Formula & Space group & Case & Theory & Lattice strain Δd/d0 of the (11-20) planes [%] \\
\hline
α-N4Si3 & No. 159 & (11-20) biaxial strain, ε = +0.8% & PBE & -0.556 \\
ordered Sn0.2Si0.8C & No. 156 & (11-20) biaxial strain, ε = +1% & PBE & -0.336 \\
NiAs-type PtSb & No. 194 & (11-20) biaxial strain, ε = -1% & PBE & 1.175 \\
hexagonal La2O2S & - & (11-20) biaxial strain, ε = +2.4% & PBEsol & -2.024 \\
hexagonal NiSe & P63/mmc & -1% biaxial strain in the (11-20) plane & LDA & 1.233 \\
ScTaC2 & P63/mmc & +0.5% biaxial strain in the (11-20) plane & PBE & -0.293 \\
ordered CdS0.6Se0.4 & No. 160 & (11-20) biaxial strain, ε = -1.5% & PBEsol & 1.746 \\
HfMn2 & No. 194 & (11-20) biaxial strain, ε = +2% & LDA & -2.570 \\
MnS5Zn4 & No. 156 & (11-20) biaxial strain, ε = -2.4% & PBE & 2.277 \\
C2SiTi & No. 156 & (11-20) biaxial strain, ε = -0.5% & PBEsol & 0.362 \\
GdTe2Y & No. 187 & (11-20) biaxial strain, ε = +1.2% & PBEsol & -0.977 \\
CoFe2Ni & No. 187 & (11-20) biaxial strain, ε = -1% & PBEsol & 0.836 \\
AsGa3NP & No. 156 & (11-20) biaxial strain, ε = +1.2% & PBEsol & -0.897 \\
SZn & No. 186 & (11-20) biaxial strain, ε = -0.8% & PBEsol & 0.705 \\
wurtzite MgO & No. 186 & (11-20) biaxial strain, ε = -1.5% & PBEsol & 1.682 \\
ordered Sn0.5Ge0.1Si0.4 & No. 160 & (11-20) biaxial strain, ε = -2% & PBEsol & 1.897 \\